First-principles data

| Crystal | Space group | Method | Remark | E<sub>f</sub> [eV atom⁻¹] |
|---|---|---|---|---|
| titanium telluride TiTe<sub>4</sub> | P4/mcc, No. 124 | HSE06 hybrid DFT | doubtful: it includes the strain energy of another functional's geometry | -0.5 |